Relaxed structures from a DFT study of C on Si's site near the interface of SiO2 on 4H-SiC(11-20)

They can include metastable forms and reference structures, such as a clean host or a free molecule. Learned potentials proposed many of the starting structures, and made any amorphous part.

A periodic cell (C81H4O57Si105, charge +1, net moment 1 μB), relaxed in r2SCAN:
247
Lattice="10.6618 0 0 0 10.0772 0 0.455 0.5969 26.1351" pbc="T T T"
C 8.095 2.117 0.526
Si 2.796 0.16 0.619
C 2.817 2.083 0.588
C 6.409 9.523 0.616
Si 8.111 0.215 0.712
Si 4.563 5.192 0.723
C 4.542 7.081 0.662
C 10.04 7.225 0.743
Si 6.333 7.626 0.663
Si 1.012 2.638 0.768
Si 6.322 2.727 0.773
C 0.924 4.534 0.784
C 6.328 4.599 0.824
Si 9.912 5.356 0.786
C 1.077 9.517 0.756
Si 1.165 7.671 0.888
Si 9.012 2.732 2.137
Si 0.117 0.175 2.225
Si 5.439 0.154 2.164
Si 3.689 2.672 2.187
C 3.676 4.556 2.248
C 7.26 7.111 2.227
Si 9.037 7.774 2.234
C 3.665 9.62 2.198
C 9.004 9.662 2.232
C 5.454 2.042 2.266
C 0.112 2.059 2.265
C 9.018 4.623 2.274
Si 1.902 5.166 2.291
Si 7.24 5.227 2.315
Si 3.71 7.716 2.25
C 1.973 7.037 2.375
Si 2.793 0.171 3.749
C 2.786 2.063 3.747
C 8.125 2.091 3.726
C 6.348 9.619 3.732
Si 8.118 0.198 3.76
Si 1.005 2.683 3.795
Si 6.343 2.686 3.79
C 1.009 4.565 3.827
C 6.341 4.575 3.832
Si 4.569 5.203 3.788
Si 9.901 5.216 3.808
C 4.602 7.103 3.78
C 9.906 7.117 3.787
Si 1.027 7.722 3.825
Si 6.37 7.735 3.768
C 1.019 9.612 3.768
Si 0.125 0.171 5.31
Si 5.455 0.171 5.29
C 0.121 2.061 5.332
C 5.455 2.064 5.329
Si 3.677 2.687 5.297
Si 9.009 2.696 5.294
C 3.682 4.577 5.332
C 9.011 4.582 5.341
Si 1.908 5.207 5.343
C 7.244 7.107 5.319
Si 3.691 7.727 5.311
Si 9.015 7.736 5.318
C 3.68 9.616 5.298
C 9.005 9.627 5.304
Si 7.235 5.212 5.356
C 1.914 7.101 5.353
Si 2.792 0.171 6.84
Si 8.117 0.174 6.841
C 2.79 2.066 6.844
C 8.115 2.066 6.842
Si 6.35 7.73 6.848
C 6.341 9.62 6.843
Si 1.012 2.688 6.865
Si 6.341 2.69 6.868
C 1.022 4.576 6.886
C 6.344 4.577 6.911
Si 4.571 5.21 6.869
Si 9.907 5.212 6.864
C 4.576 7.103 6.85
C 9.907 7.107 6.858
Si 1.022 7.729 6.871
C 1.014 9.618 6.856
C 5.458 2.079 8.425
C 10.774 2.065 8.408
Si 3.674 2.689 8.384
Si 9.001 2.687 8.383
C 3.7 4.576 8.423
C 9.012 4.572 8.393
Si 1.905 5.211 8.422
Si 7.253 5.217 8.44
C 1.911 7.106 8.408
C 7.247 7.103 8.382
Si 3.687 7.727 8.38
Si 9.017 7.733 8.385
C 3.677 9.617 8.387
C 9.004 9.618 8.383
Si 5.458 10.242 8.395
Si 10.779 10.25 8.39
C 2.762 2.06 9.907
C 8.105 2.05 9.928
Si 0.985 2.693 9.95
Si 9.856 5.217 9.929
C 4.579 7.097 9.908
C 9.912 7.102 9.917
Si 1.018 7.731 9.933
Si 6.365 7.674 9.926
C 0.995 9.625 9.939
C 6.345 9.581 9.936
Si 2.774 10.244 9.919
Si 8.109 10.231 9.921
Si 6.355 2.718 9.964
C 0.983 4.577 9.963
Si 4.61 5.214 9.961
C 6.45 4.64 10.098
Si 3.649 2.681 11.422
C 8.824 4.639 11.447
C 7.253 5.198 11.438
C 7.272 6.897 11.438
Si 3.691 7.716 11.427
C 5.425 2.053 11.482
C 10.724 2.096 11.518
Si 8.943 2.722 11.456
C 3.676 4.56 11.458
Si 1.908 5.213 11.471
C 1.918 7.105 11.462
Si 9.024 7.678 11.457
C 3.665 9.604 11.459
C 8.976 9.583 11.457
Si 5.436 10.233 11.453
Si 10.749 10.252 11.476
C 6.463 4.637 12.826
C 2.715 2.033 12.905
Si 4.626 5.169 12.949
C 4.637 7.038 12.898
Si 6.391 7.674 12.934
C 8.059 2.03 13.005
Si 6.339 2.731 12.965
C 1.042 4.622 13.028
Si 9.892 5.237 12.95
C 9.945 7.112 13.007
Si 1.061 7.746 13.008
C 0.983 9.623 13.01
C 6.31 9.585 12.969
Si 2.75 10.232 12.986
Si 8.076 10.206 12.988
Si 0.986 2.73 13.058
Si 3.537 2.611 14.412
Si 8.958 2.727 14.449
Si 7.308 5.298 14.409
Si 3.862 7.67 14.405
C 9.035 4.603 14.471
C 7.262 7.148 14.499
C 2.074 7.217 14.529
Si 9.019 7.699 14.533
C 3.711 9.533 14.49
C 8.98 9.555 14.477
Si 10.69 10.216 14.519
C 5.359 2.035 14.574
C 10.707 2.034 14.59
C 3.736 4.495 14.55
Si 1.976 5.333 14.573
Si 5.479 10.189 14.562
H 8.493 9.934 15.383
H 2.874 2.093 15.623
O 6.427 4.92 15.73
O 4.761 7.244 15.736
O 0.963 5.051 15.811
O 9.706 6.92 15.85
O 6.203 9.445 15.833
O 3.067 9.481 15.804
O 5.453 2.651 15.851
Si 10.014 5.309 15.913
O 0.566 9.473 15.869
O 8.436 2.34 15.969
O 0.323 2.429 15.991
Si 4.965 4.284 15.963
Si 6.302 7.796 15.98
Si 1.781 8.407 15.974
Si 9.67 2.801 16.955
O 9.598 4.423 17.214
O 1.661 7.598 17.349
O 4.384 4.6 17.41
O 6.946 7.444 17.425
O 9.668 2.058 18.347
Si 7.166 8.088 18.922
Si 4.553 4.279 18.989
Si 1.722 7.788 18.957
O 8.604 8.847 18.966
O 5.856 9.019 19.124
O 3.293 8.057 19.216
O 3.944 2.837 19.281
O 6.12 4.292 19.35
O 0.616 8.907 19.345
O 3.77 10.45 19.612
O 1.399 6.46 19.832
Si 9.311 2.099 19.925
O 3.765 5.357 19.867
Si 4.416 9.018 19.856
Si 9.823 9.191 20.004
Si 3.296 1.738 20.247
O 7.76 2.434 20.163
O 7.196 7.054 20.152
O 1.697 1.939 20.255
O 9.676 0.643 20.467
O 10.174 3.195 20.733
Si 6.871 3.679 20.654
Si 2.476 5.694 20.784
Si 0.998 2.955 21.304
O 7.738 4.845 21.338
O 1.785 4.365 21.366
O 9.714 8.382 21.389
O 4.605 8.633 21.411
Si 7.174 6.33 21.602
O 5.79 3.238 21.745
O 3.705 1.784 21.806
O 3.018 6.6 22.018
O 5.654 6.34 22.172
Si 4.41 7.355 22.387
Si 4.99 2.203 22.672
O 8.107 6.986 22.747
O 1.01 2.297 22.793
Si 8.981 8.341 22.822
O 5.891 0.918 22.987
O 7.984 9.569 23.134
Si 7.184 0.656 23.922
O 8.068 2.021 23.932
O 4.404 7.886 23.91
O 4.532 2.901 24.043
O 10.129 8.274 23.97
O 10.033 3.771 24.05
Si 0.851 3.132 24.166
O 2.216 4.022 24.345
O 7.58 4.558 24.443
Si 8.635 3.301 24.745
Si 3.632 3.669 25.123
Si 3.955 8.349 25.378
Si 10.295 8.977 25.406
O 6.468 10.468 25.384
O 4.311 5.097 25.538
Si 7.759 5.793 25.509
O 7.441 7.417 25.471
O 0.962 9.955 25.532
O 3.865 9.989 25.483
O 9.144 10.114 25.529
O 0.752 2.451 25.64
H 6.004 2.879 25.749
O 9.369 5.648 25.686
O 2.466 7.742 25.708
H 1.906 5.529 26.048

A periodic cell (C81H4O57Si105, charge -2), relaxed in r2SCAN:
247
Lattice="10.6618 0 0 0 10.0772 0 0.455 0.5969 26.1351" pbc="T T T"
C 8.096 2.111 0.521
Si 2.796 0.151 0.63
C 2.82 2.076 0.591
C 6.399 9.525 0.606
Si 8.108 0.204 0.716
Si 4.564 5.186 0.736
C 4.536 7.069 0.658
C 10.036 7.22 0.738
Si 6.323 7.631 0.674
C 1.075 9.511 0.742
Si 1.019 2.634 0.786
Si 6.319 2.718 0.785
C 0.926 4.529 0.78
C 6.329 4.59 0.83
Si 9.913 5.35 0.796
Si 1.163 7.666 0.892
Si 9.019 2.727 2.147
Si 5.436 0.13 2.159
Si 0.127 0.169 2.222
Si 3.691 2.665 2.202
C 3.676 4.548 2.248
C 7.258 7.105 2.218
Si 9.031 7.771 2.241
C 3.664 9.612 2.191
C 9.006 9.658 2.224
C 5.456 2.029 2.269
C 0.116 2.051 2.265
C 9.022 4.616 2.272
Si 1.901 5.161 2.3
Si 7.244 5.225 2.326
Si 3.717 7.718 2.261
C 1.968 7.031 2.372
Si 2.791 0.161 3.744
C 8.132 2.086 3.724
C 6.346 9.618 3.728
Si 8.115 0.193 3.772
C 2.791 2.055 3.751
Si 1.009 2.676 3.805
Si 6.348 2.68 3.798
C 1.008 4.558 3.826
C 6.347 4.572 3.829
Si 4.573 5.201 3.796
Si 9.901 5.213 3.815
C 4.596 7.096 3.781
C 9.898 7.111 3.781
Si 1.021 7.722 3.834
Si 6.361 7.739 3.759
C 1.018 9.607 3.757
Si 0.127 0.153 5.31
Si 5.464 0.172 5.3
C 0.125 2.051 5.333
C 5.462 2.063 5.33
Si 3.685 2.681 5.305
Si 9.013 2.69 5.303
C 3.688 4.57 5.328
C 9.013 4.577 5.34
Si 1.913 5.204 5.349
C 1.911 7.094 5.348
C 7.236 7.107 5.311
Si 3.685 7.726 5.312
Si 9.012 7.738 5.322
C 3.682 9.614 5.296
C 9.008 9.623 5.3
Si 7.235 5.211 5.362
Si 2.8 0.167 6.848
Si 8.116 0.163 6.836
C 2.795 2.062 6.846
C 8.118 2.059 6.843
C 4.571 7.101 6.844
C 6.343 9.617 6.84
Si 1.016 2.683 6.871
Si 6.344 2.684 6.875
C 1.03 4.572 6.882
C 6.346 4.573 6.912
Si 4.573 5.209 6.871
Si 9.912 5.208 6.867
C 9.902 7.102 6.855
Si 1.015 7.729 6.862
Si 6.349 7.733 6.851
C 1.017 9.614 6.853
C 5.463 2.072 8.427
C 10.779 2.062 8.408
Si 3.679 2.683 8.393
Si 9.006 2.682 8.386
C 3.704 4.572 8.421
C 9.019 4.569 8.387
Si 1.908 5.208 8.421
Si 7.258 5.216 8.447
C 1.906 7.102 8.4
C 7.243 7.1 8.377
Si 3.685 7.73 8.382
Si 9.009 7.733 8.381
C 3.68 9.615 8.386
C 9.007 9.618 8.384
Si 5.458 10.231 8.393
Si 10.783 10.25 8.397
C 8.109 2.05 9.927
C 2.768 2.052 9.912
Si 9.855 5.215 9.925
C 4.577 7.092 9.903
C 9.91 7.101 9.911
Si 1.021 7.731 9.929
Si 6.361 7.676 9.917
C 1 9.62 9.935
C 6.345 9.582 9.939
Si 2.778 10.231 9.917
Si 8.116 10.231 9.923
Si 0.991 2.686 9.953
Si 6.355 2.714 9.974
C 0.985 4.573 9.961
Si 4.615 5.207 9.961
C 6.459 4.638 10.095
Si 3.658 2.674 11.429
C 8.83 4.636 11.443
C 7.252 5.196 11.438
C 7.268 6.897 11.429
Si 3.686 7.717 11.417
C 5.433 2.055 11.488
C 10.729 2.092 11.515
Si 8.949 2.714 11.46
C 3.678 4.556 11.454
Si 1.912 5.209 11.47
C 1.914 7.099 11.458
Si 9.017 7.682 11.451
C 3.667 9.601 11.465
C 8.978 9.581 11.457
Si 5.436 10.239 11.466
Si 10.747 10.248 11.463
C 6.467 4.636 12.821
C 2.712 2.031 12.906
Si 4.624 5.166 12.945
Si 9.893 5.23 12.941
C 4.639 7.035 12.888
Si 6.394 7.682 12.922
C 8.068 2.028 12.995
Si 6.339 2.718 13
C 1.042 4.616 13.026
C 9.941 7.106 13.001
Si 1.057 7.744 12.996
C 0.984 9.619 13.006
C 6.315 9.584 12.974
Si 2.758 10.23 12.992
Si 8.076 10.199 12.982
Si 0.993 2.721 13.055
Si 3.561 2.589 14.411
Si 8.957 2.72 14.432
Si 7.3 5.298 14.4
Si 3.853 7.678 14.383
C 5.353 2.046 14.533
C 3.734 4.492 14.546
C 9.033 4.6 14.468
C 7.262 7.149 14.493
C 2.068 7.205 14.521
Si 9.014 7.702 14.515
C 3.715 9.523 14.483
C 8.985 9.555 14.479
Si 5.45 10.213 14.545
Si 10.693 10.211 14.508
C 10.703 2.029 14.589
Si 1.981 5.324 14.559
H 8.496 9.933 15.383
H 2.861 2.099 15.614
O 6.422 4.941 15.731
O 4.756 7.245 15.723
O 0.962 5.046 15.806
O 9.699 6.92 15.846
O 3.074 9.449 15.834
O 6.192 9.457 15.825
O 5.417 2.658 15.892
Si 4.973 4.261 15.945
Si 10.014 5.31 15.89
Si 6.289 7.811 15.944
Si 1.783 8.398 15.948
O 0.568 9.468 15.869
O 8.432 2.346 15.967
O 0.323 2.419 16.005
Si 9.668 2.811 16.934
O 9.603 4.432 17.211
O 1.646 7.59 17.34
O 4.391 4.63 17.402
O 6.926 7.465 17.414
O 9.651 2.08 18.346
Si 1.717 7.789 18.931
Si 7.156 8.1 18.895
Si 4.558 4.291 18.96
O 8.597 8.858 18.966
O 5.854 9.038 19.139
O 3.288 8.059 19.215
O 3.958 2.845 19.28
O 6.122 4.301 19.349
O 0.617 8.912 19.342
O 3.75 10.454 19.607
O 1.397 6.467 19.824
Si 4.405 9.026 19.849
Si 9.307 2.112 19.916
O 3.766 5.354 19.864
Si 9.822 9.199 19.994
O 7.188 7.06 20.127
Si 3.301 1.751 20.241
O 7.757 2.442 20.184
O 1.703 1.958 20.256
O 9.677 0.653 20.455
O 10.172 3.2 20.735
Si 6.864 3.693 20.655
Si 2.477 5.702 20.771
Si 0.997 2.966 21.309
O 7.734 4.863 21.329
O 1.777 4.379 21.36
O 9.726 8.392 21.38
O 4.585 8.648 21.409
Si 7.166 6.349 21.581
O 5.778 3.267 21.747
O 3.718 1.785 21.798
O 3.013 6.608 22.006
O 5.646 6.358 22.148
Si 4.4 7.368 22.388
Si 4.997 2.213 22.674
O 8.097 7.011 22.718
O 1.014 2.307 22.792
Si 8.985 8.356 22.815
O 5.921 0.939 22.957
O 7.999 9.596 23.096
Si 7.206 0.674 23.914
O 8.088 2.04 23.911
O 4.393 7.886 23.907
O 4.528 2.896 24.041
O 10.12 8.272 23.963
O 10.043 3.775 24.05
Si 0.86 3.137 24.178
O 2.231 4.018 24.334
O 7.59 4.565 24.438
Si 8.643 3.308 24.763
Si 3.638 3.661 25.143
Si 3.952 8.341 25.392
Si 10.289 8.973 25.412
O 6.479 10.477 25.353
O 4.319 5.092 25.534
Si 7.756 5.79 25.527
O 7.432 7.41 25.466
O 0.957 9.943 25.505
O 3.862 9.98 25.475
O 9.133 10.11 25.513
O 0.762 2.452 25.64
H 6.008 2.89 25.748
O 9.369 5.643 25.689
O 2.46 7.733 25.7
H 1.912 5.526 26.051

A periodic cell (C81H4O57Si105), relaxed in r2SCAN:
247
Lattice="10.6618 0 0 0 10.0772 0 0.455 0.5969 26.1351" pbc="T T T"
C 8.097 2.115 0.527
Si 2.799 0.157 0.623
C 2.819 2.08 0.589
C 6.412 9.521 0.618
Si 8.113 0.213 0.715
Si 4.566 5.19 0.727
C 4.545 7.079 0.661
C 10.043 7.223 0.742
Si 6.337 7.625 0.666
Si 1.014 2.635 0.771
Si 6.324 2.725 0.776
C 0.927 4.532 0.784
C 6.331 4.597 0.826
Si 9.915 5.353 0.79
C 1.079 9.515 0.757
Si 1.168 7.67 0.889
Si 9.015 2.731 2.141
Si 0.119 0.173 2.227
Si 5.442 0.151 2.167
Si 3.692 2.67 2.191
C 3.68 4.554 2.248
C 7.263 7.109 2.227
Si 9.04 7.772 2.236
C 3.668 9.618 2.199
C 9.007 9.66 2.231
C 5.456 2.04 2.266
C 0.114 2.057 2.265
C 9.021 4.622 2.275
Si 1.906 5.164 2.295
Si 7.243 5.225 2.32
Si 3.712 7.714 2.253
C 1.976 7.034 2.374
C 2.789 2.061 3.746
C 8.128 2.089 3.725
C 6.35 9.617 3.731
Si 2.795 0.168 3.752
Si 8.121 0.196 3.762
Si 1.007 2.681 3.799
Si 6.345 2.683 3.794
C 1.012 4.563 3.826
C 6.345 4.574 3.832
Si 4.572 5.201 3.793
Si 9.904 5.214 3.813
C 4.605 7.101 3.78
C 9.908 7.116 3.787
Si 1.03 7.72 3.827
Si 6.373 7.733 3.771
C 1.021 9.61 3.767
Si 0.127 0.168 5.313
Si 5.457 0.169 5.294
C 0.123 2.06 5.331
C 5.458 2.062 5.329
Si 3.679 2.685 5.301
Si 9.011 2.693 5.298
C 3.684 4.575 5.331
C 9.014 4.58 5.34
Si 1.91 5.204 5.348
C 7.246 7.106 5.318
Si 3.693 7.725 5.314
Si 9.017 7.734 5.321
C 3.682 9.614 5.297
C 9.007 9.625 5.304
Si 7.237 5.209 5.362
C 1.916 7.099 5.352
Si 2.794 0.169 6.843
Si 8.119 0.172 6.844
C 2.792 2.064 6.843
C 8.118 2.065 6.841
C 4.578 7.101 6.849
C 6.343 9.618 6.842
Si 1.013 2.686 6.87
Si 6.342 2.687 6.874
C 1.024 4.574 6.884
C 6.346 4.576 6.911
Si 4.573 5.206 6.874
Si 9.908 5.209 6.869
C 9.909 7.105 6.857
Si 1.023 7.727 6.874
Si 6.352 7.728 6.852
C 1.015 9.616 6.855
C 5.46 2.078 8.425
C 10.776 2.063 8.407
Si 3.676 2.686 8.39
Si 9.002 2.684 8.389
C 3.701 4.574 8.422
C 9.014 4.571 8.391
Si 1.905 5.207 8.427
Si 7.253 5.213 8.448
C 1.911 7.103 8.406
C 7.247 7.101 8.381
Si 3.688 7.724 8.383
Si 9.017 7.731 8.388
C 3.678 9.615 8.385
C 9.005 9.617 8.382
Si 5.459 10.241 8.398
Si 10.78 10.248 8.393
C 8.106 2.05 9.926
C 2.766 2.058 9.907
Si 9.853 5.212 9.934
C 4.579 7.095 9.906
C 9.911 7.1 9.916
Si 1.018 7.729 9.936
Si 6.365 7.673 9.93
C 0.995 9.622 9.938
C 6.343 9.581 9.935
Si 2.775 10.243 9.922
Si 8.109 10.231 9.923
Si 0.988 2.688 9.957
Si 6.353 2.713 9.977
C 0.983 4.575 9.962
Si 4.61 5.209 9.967
C 6.449 4.638 10.097
Si 3.653 2.675 11.434
C 8.826 4.637 11.446
C 7.247 5.193 11.448
C 7.269 6.9 11.438
Si 3.691 7.714 11.429
C 5.43 2.054 11.485
C 10.727 2.094 11.513
Si 8.947 2.716 11.462
C 3.675 4.556 11.457
Si 1.908 5.207 11.476
C 1.917 7.101 11.46
Si 9.021 7.676 11.458
C 3.664 9.601 11.457
C 8.975 9.581 11.456
Si 5.435 10.236 11.456
Si 10.747 10.25 11.477
C 6.467 4.64 12.821
C 2.709 2.031 12.904
Si 9.89 5.232 12.949
C 4.635 7.033 12.894
Si 6.383 7.681 12.933
C 8.07 2.033 12.993
Si 6.341 2.723 13
C 1.038 4.617 13.027
Si 4.624 5.163 12.954
C 9.942 7.108 13.005
Si 1.058 7.741 13.009
C 0.98 9.619 13.009
C 6.304 9.589 12.969
Si 2.747 10.23 12.988
Si 8.07 10.21 12.986
Si 0.991 2.722 13.059
Si 3.558 2.59 14.415
Si 8.957 2.722 14.441
Si 7.3 5.302 14.406
Si 3.851 7.676 14.395
C 5.354 2.054 14.536
C 3.731 4.491 14.549
C 9.03 4.601 14.469
C 2.066 7.204 14.526
C 7.26 7.154 14.495
Si 9.014 7.701 14.528
C 3.713 9.521 14.478
C 8.977 9.555 14.472
Si 10.686 10.214 14.517
C 10.703 2.031 14.589
Si 1.978 5.323 14.573
Si 5.449 10.214 14.556
H 8.485 9.932 15.376
H 2.859 2.081 15.611
O 6.418 4.937 15.726
O 4.755 7.253 15.729
O 0.957 5.043 15.81
O 9.699 6.918 15.848
O 3.058 9.468 15.808
O 6.193 9.462 15.822
O 5.413 2.655 15.884
Si 10.01 5.306 15.904
O 0.556 9.462 15.867
O 8.431 2.34 15.965
O 0.32 2.423 15.998
Si 4.969 4.261 15.96
Si 6.291 7.814 15.962
Si 1.778 8.4 15.96
Si 9.665 2.803 16.944
O 9.593 4.425 17.212
O 1.653 7.596 17.345
O 4.39 4.627 17.41
O 6.934 7.469 17.419
O 9.657 2.067 18.346
Si 1.722 7.787 18.945
Si 7.161 8.105 18.908
Si 4.558 4.283 18.974
O 8.602 8.861 18.967
O 5.854 9.039 19.134
O 3.297 8.044 19.217
O 3.977 2.826 19.272
O 0.621 8.91 19.347
O 6.122 4.307 19.358
O 3.734 10.44 19.612
O 1.396 6.464 19.831
Si 9.308 2.107 19.92
O 3.756 5.336 19.876
Si 4.407 9.021 19.851
Si 9.826 9.2 19.998
O 7.193 7.068 20.142
Si 3.3 1.747 20.236
O 1.705 1.973 20.247
O 7.758 2.439 20.175
O 9.682 0.652 20.465
O 10.169 3.2 20.735
Si 6.871 3.689 20.656
Si 2.472 5.699 20.783
Si 0.995 2.969 21.305
O 7.74 4.858 21.335
O 1.766 4.385 21.385
O 9.718 8.393 21.386
O 4.598 8.645 21.411
Si 7.174 6.343 21.59
O 3.715 1.788 21.795
O 5.797 3.252 21.758
O 3.018 6.607 22.014
O 5.654 6.351 22.163
Si 4.408 7.364 22.383
Si 4.993 2.208 22.67
O 8.104 6.998 22.738
O 1.013 2.3 22.79
Si 8.984 8.349 22.818
O 5.895 0.923 22.986
O 7.988 9.578 23.131
Si 7.186 0.66 23.924
O 8.071 2.025 23.933
O 4.405 7.889 23.908
O 4.527 2.897 24.043
O 10.128 8.277 23.968
O 10.036 3.77 24.052
Si 0.855 3.132 24.167
O 2.219 4.023 24.346
O 7.585 4.56 24.443
Si 8.639 3.302 24.751
Si 3.634 3.666 25.128
Si 3.958 8.347 25.381
Si 10.298 8.977 25.408
O 6.47 10.467 25.383
O 4.315 5.094 25.539
Si 7.763 5.792 25.514
O 7.445 7.416 25.471
O 0.965 9.952 25.529
O 3.867 9.987 25.484
O 9.145 10.113 25.529
O 0.756 2.45 25.638
H 6.007 2.881 25.749
O 9.373 5.646 25.688
O 2.469 7.74 25.707
H 1.909 5.527 26.05

A periodic cell (C81H4O57Si105, charge +1, net moment 1 μB), relaxed in HSE06:
247
Lattice="10.6618 0 0 0 10.0772 0 0.455 0.5969 26.1351" pbc="T T T"
C 8.107 2.118 0.546
Si 2.802 0.156 0.631
C 2.83 2.079 0.601
C 6.418 9.525 0.622
Si 8.12 0.215 0.728
Si 4.575 5.192 0.739
C 4.552 7.08 0.669
Si 6.344 7.625 0.673
Si 1.028 2.64 0.779
Si 6.335 2.73 0.788
C 0.939 4.536 0.798
C 6.339 4.6 0.846
Si 9.927 5.358 0.802
C 10.053 7.225 0.753
C 1.08 9.518 0.759
Si 1.177 7.675 0.901
Si 9.025 2.733 2.146
Si 0.129 0.176 2.229
Si 5.451 0.153 2.167
Si 3.702 2.671 2.195
C 7.275 7.113 2.234
Si 9.05 7.777 2.239
C 3.677 9.621 2.206
C 9.018 9.663 2.242
C 5.465 2.041 2.277
C 0.123 2.061 2.274
C 3.689 4.556 2.261
C 9.032 4.624 2.286
Si 1.917 5.167 2.3
Si 7.256 5.23 2.327
Si 3.722 7.718 2.254
C 1.988 7.037 2.385
C 8.137 2.094 3.731
C 6.36 9.623 3.735
Si 2.804 0.174 3.751
Si 8.13 0.201 3.762
C 2.798 2.066 3.754
Si 1.018 2.685 3.799
Si 6.356 2.687 3.794
C 1.023 4.567 3.834
C 6.355 4.578 3.838
Si 4.584 5.207 3.794
Si 9.919 5.22 3.811
C 4.617 7.106 3.784
C 9.921 7.12 3.791
Si 1.041 7.726 3.827
Si 6.383 7.739 3.766
C 1.032 9.615 3.771
Si 0.138 0.175 5.307
Si 5.465 0.177 5.285
C 0.134 2.066 5.335
C 5.466 2.069 5.332
Si 3.689 2.691 5.298
Si 9.022 2.698 5.291
C 3.697 4.581 5.337
C 9.027 4.586 5.341
Si 1.925 5.211 5.343
Si 7.253 5.218 5.348
C 7.259 7.113 5.315
Si 3.704 7.732 5.307
Si 9.03 7.742 5.313
C 3.692 9.621 5.299
C 9.018 9.631 5.304
C 1.929 7.105 5.354
Si 2.804 0.178 6.835
Si 8.129 0.18 6.832
C 2.805 2.073 6.847
C 8.127 2.072 6.837
C 4.591 7.11 6.847
Si 6.359 7.743 6.83
C 6.352 9.631 6.838
Si 1.026 2.691 6.863
Si 6.352 2.689 6.866
C 1.044 4.581 6.886
C 6.355 4.58 6.9
Si 4.583 5.217 6.868
Si 9.931 5.216 6.851
C 9.923 7.111 6.853
Si 1.037 7.736 6.865
C 1.026 9.623 6.852
C 5.473 2.095 8.43
C 10.785 2.07 8.402
Si 3.685 2.694 8.39
Si 9.014 2.684 8.371
C 3.729 4.585 8.433
C 9.03 4.577 8.38
Si 1.93 5.218 8.417
Si 7.286 5.238 8.378
C 1.927 7.112 8.401
C 7.26 7.112 8.36
Si 3.698 7.737 8.368
Si 9.033 7.746 8.37
C 3.688 9.626 8.38
C 9.015 9.626 8.373
Si 5.466 10.254 8.384
Si 10.792 10.255 8.381
C 8.114 2.049 9.908
C 2.769 2.061 9.905
Si 0.992 2.688 9.948
Si 9.91 5.236 9.877
C 4.586 7.111 9.9
C 9.934 7.11 9.899
Si 1.04 7.742 9.924
Si 6.358 7.698 9.885
C 1.003 9.632 9.93
C 6.352 9.587 9.92
Si 2.782 10.248 9.912
Si 8.118 10.232 9.905
Si 6.375 2.711 9.977
C 1.004 4.577 9.953
Si 4.623 5.237 9.976
C 6.507 4.676 10.11
C 7.466 5.349 11.085
C 7.326 6.856 11.344
Si 3.649 2.668 11.432
Si 8.925 2.712 11.441
C 8.795 4.675 11.397
Si 3.692 7.713 11.424
Si 9.065 7.7 11.444
C 3.666 9.599 11.448
C 8.98 9.585 11.439
Si 5.435 10.224 11.439
C 5.43 2.049 11.476
C 10.712 2.109 11.504
C 3.683 4.551 11.46
Si 1.909 5.21 11.473
C 1.921 7.102 11.454
Si 10.752 10.26 11.464
C 2.699 2.028 12.901
Si 9.872 5.256 12.943
C 4.639 6.999 12.878
Si 6.386 7.627 12.918
C 6.309 9.55 12.943
C 8.051 2.026 12.979
Si 6.293 2.63 13.042
C 1.017 4.619 13.016
Si 4.542 5.13 13.015
C 9.942 7.119 12.995
Si 1.064 7.743 13.004
C 0.976 9.619 12.992
Si 2.744 10.225 12.976
Si 8.07 10.195 12.969
Si 0.976 2.72 13.052
C 6.242 4.455 13.213
Si 3.526 2.568 14.434
Si 8.95 2.711 14.427
Si 3.847 7.657 14.382
C 9.006 4.592 14.45
Si 7.263 5.266 14.529
C 7.25 7.119 14.481
C 2.061 7.193 14.516
Si 9.001 7.693 14.519
C 3.694 9.498 14.46
C 8.967 9.546 14.458
Si 10.678 10.208 14.501
C 5.31 1.992 14.571
C 10.694 2.029 14.582
C 3.671 4.469 14.598
Si 1.946 5.318 14.588
Si 5.433 10.164 14.553
H 8.472 9.929 15.358
H 2.834 2.052 15.631
O 4.745 7.239 15.711
O 5.457 2.658 15.841
O 0.924 5.048 15.812
O 9.675 6.908 15.83
O 6.189 9.429 15.805
O 0.553 9.451 15.839
O 3.053 9.459 15.771
O 8.424 2.327 15.943
O 6.407 4.99 15.896
Si 9.985 5.301 15.896
O 0.299 2.431 15.965
Si 4.962 4.247 15.997
Si 6.278 7.788 15.965
Si 1.775 8.396 15.956
Si 9.651 2.797 16.93
O 9.553 4.417 17.186
O 1.651 7.606 17.34
O 4.325 4.555 17.427
O 6.931 7.471 17.412
O 9.664 2.073 18.33
Si 1.702 7.793 18.948
Si 7.142 8.1 18.914
Si 4.526 4.269 19.001
O 8.58 8.853 18.972
O 5.827 9.02 19.126
O 3.271 8.056 19.219
O 3.967 2.816 19.324
O 0.59 8.907 19.328
O 6.09 4.318 19.365
O 3.729 10.441 19.631
O 1.376 6.474 19.832
Si 9.302 2.116 19.905
O 3.72 5.34 19.869
Si 4.389 9.017 19.859
Si 9.805 9.202 19.997
O 7.755 2.469 20.134
O 7.176 7.062 20.138
Si 3.294 1.733 20.28
O 1.702 1.964 20.285
O 9.656 0.658 20.439
Si 6.859 3.697 20.649
O 10.165 3.196 20.728
Si 2.447 5.707 20.787
Si 0.983 2.976 21.317
O 7.72 4.865 21.336
O 1.741 4.396 21.387
O 9.717 8.419 21.396
O 4.582 8.639 21.414
Si 7.162 6.351 21.592
O 3.719 1.769 21.833
O 5.802 3.23 21.752
O 3.007 6.608 22.015
O 5.647 6.363 22.171
Si 4.394 7.364 22.388
Si 5.003 2.206 22.687
O 8.1 7.014 22.726
O 1.004 2.321 22.805
Si 8.985 8.359 22.826
O 5.911 0.933 23.017
O 7.996 9.585 23.157
Si 7.202 0.668 23.948
O 4.387 7.886 23.914
O 8.089 2.027 23.966
O 10.128 8.28 23.978
O 4.543 2.913 24.053
O 10.045 3.781 24.085
Si 0.861 3.142 24.185
O 2.228 4.024 24.37
O 7.595 4.558 24.473
Si 8.651 3.306 24.776
Si 3.646 3.669 25.14
Si 3.958 8.347 25.387
Si 10.305 8.979 25.416
O 6.487 10.476 25.408
Si 7.773 5.791 25.536
O 7.45 7.409 25.49
O 3.874 9.984 25.5
O 9.153 10.11 25.55
O 4.323 5.091 25.562
O 0.969 9.952 25.553
O 0.769 2.455 25.654
O 9.379 5.647 25.712
O 2.474 7.742 25.724
H 6.014 2.888 25.762
H 1.919 5.531 26.062
